DFT results

DFT-r2SCAN predicts that a monoclinic MgSiAsP(010) slab (Cc) (As termination above Mg) has a surface energy of 0.82 J/m². DFT-r2SCAN predicts that a B2 YbAg(110) slab (YbAg termination above YbAg) has a surface energy of 0.82 J/m². DFT-r2SCAN predicts that a trigonal Ca$_{9}$Sn$_{3}$O$_{2}$(0001) slab (P-3m1) (Ca$_{3}$Sn termination above O, Ca$_{3}$Sn and O) has a surface energy of 0.94 J/m². DFT-r2SCAN gives a monoclinic Bi$_{2}$(SeO$_{3}$)$_{3}$(10-1) slab (P2$_{1}$/c) (O termination above O and 2 Se) a surface energy of 0.25 J/m². r2SCAN+U predicts that a pyrochlore Mn$_{2}$Sc$_{2}$O$_{7}$(110) slab (a half layer of O termination above a half layer of MnSc, a half layer of O and MnScO$_{3}$) has a surface energy of 1.49 J/m². DFT-r2SCAN predicts that the (100) surface of Sc2IrPt (P4/mmm) (ending in half a plane of IrPt over 2 Sc) has a surface energy of 1.94 J/m². DFT-r2SCAN gives a tetragonal Ta$_{4}$NiP(101) slab (P4/mcc) (2 Ta termination above NiP) a surface energy of 2.66 J/m². r2SCAN+rVV10 gives an orthorhombic ordered HgSe$_{0.75}$S$_{0.25}$(110) slab (Pmn2$_{1}$) (HgS termination above HgSe) a surface energy of 0.25 J/m².